Calculated properties

Q: What does DFT-PBEsol give for substitutional Ba on the Sr site in cubic intermetallic SrAu4Sn [F-43m, no. 216] (on 1 of 4 sublattice sites)?
A: The energy of substitution is 0.24 eV.

Q: What does BEEF-vdW give for substitutional Hf on the Ru site in modified-fluorite ruthenia (on 1 of 8 sublattice sites) (remark: doubtful: it includes the strain energy of another functional's geometry)?
A: The energy of substitution is -6.19 eV.

Task: estimate the PET-OMAD-S (machine-learned potential) result for the (100) surface of La2Zn2In [P4/mbm] (14.4 Å film).
Answer: surface energy 0.89 J/m2

Task: estimate the DFT-r2SCAN result for the (0 1 0) facet of monoclinic strontium calcium sulfide (SrCa5S6) [C2/m, no. 12] (12.1 Å thick).
Answer: E_vac − E_VBM 4.67 eV

Task: estimate the vdW-DF result for the (0 1 0) facet of monoclinic Ga2AlNAs2 [Cm, no. 8] (5.6 Å thick).
Answer: E_vac − E_VBM 5.20 eV

Q: What does SCAN give for substitutional Ag on the Li site (next to 6 Cl) in cubic ordered LiCl0.75Br0.25 [Pm-3m, no. 221] (on 1 of 16 sublattice sites) (remark: doubtful: it includes the strain energy of another functional's geometry)?
A: The energy of substitution is 3.11 eV.

Q: What does HSE03 give for the (0 0 1) facet of orthorhombic scandium rhodium germanide (Sc6Rh5Ge) [Immm, no. 71] (20.5 Å thick)?
A: The calculated band gap Eg is 0.00 eV.

Task: estimate the OFR2 result for the (100) surface of CaCuPtGe2 [I-4m2] (8.4 Å film) (remark: doubtful: it includes the strain energy of another functional's geometry).
Answer: surface energy 1.03 J/m2

Q: What does DFT-PBEsol give for the (0 0 1) facet of monoclinic intermetallic AuAgSn2 [P21/m, no. 11] (21.1 Å thick) (remark: doubtful)?
A: The near-Fermi-level density of states (DOS, window half-width ≈ 0.2 eV) is 0.380 states/eV per atom.

Q: What does PET-OMat-S (machine-learned potential) give for a neutral Ni vacancy (site 4 of 5) in orthorhombic intermetallic PtPd2Ni5 [Pmm2, no. 25] (32-site supercell, all Δμ = 0 relative to the elemental phases)?
A: The defect formation energy is 1.06 eV.

Q: What does LAK give for substitutional I on the Se site (3-fold site) in a sheet of Bi2Sb2Se3Te3 (on 1 of 6 sublattice sites)?
A: The work function is 4.21 eV.

Q: What does DFT-PBEsol give for the (1 0 0) facet of tetragonal intermetallic NbPd7 [I4/mmm, no. 139] (7.8 Å thick)?
A: The near-Fermi-level density of states (DOS, window half-width ≈ 0.2 eV) is 0.666 states/eV per atom.

Task: estimate the DFT-PBEsol result for Ir substituting for Pt in YPt2B [P3212] (1 in 18).
Answer: calculated HOMO-LUMO gap 0.000 eV

Task: estimate the DFT-HSE06 result for Rb substituting for K in KBrF6 [R-3m] (1 in 8).
Answer: calculated largest energy gap near the Fermi level 5.266 eV and calculated HOMO-LUMO gap 5.266 eV

Task: estimate the HSEsol result for hexagonal intermetallic CaHg2 [P6/mmm, no. 191].
Answer: near-Fermi-level density of states (DOS, window half-width ≈ 0.2 eV) 0.387 states/eV per atom and average vF 7.255 10⁵ m/s

Q: What does HISS give for Au3Ag4Sn2 [C2/m]?
A: The near-Fermi-level density of states (DOS, window half-width ≈ 0.4 eV) is 0.254 states/eV per atom.